DFT results

| compound | symmetry | system | functional | remark | isotropic ²⁷Al hyperfine coupling a [MHz] | axial ²⁷Al hyperfine coupling b (A∥ = a + 2b) [MHz] |
|---|---|---|---|---|---|---|
| AlN | - | Hf-Ge pair (Hf_{Al}–Ge_{Al}), charge -1, spin 1/2, about Cs symmetry, nucleus: Al with 4 N at 1.88 to 1.90 Å, 5.3 Å from the atom with the most spin, mean of 2 alike | PBEsol on HSE06 geometries | the isotropic part lacks core polarization | 10.6 | 0.72 |
| alpha-Al₂O₃ | R-3c | vacancy-Y pair (Va_{O}–Y_{Al}), charge +1, spin 1/2, about C1 symmetry, nucleus: Al with 5 O at 1.75 to 1.97 Å, 3.83 Å from the atom with the most spin | PBEsol on HSE06 geometries | the isotropic part lacks core polarization | 32.9 | 5.21 |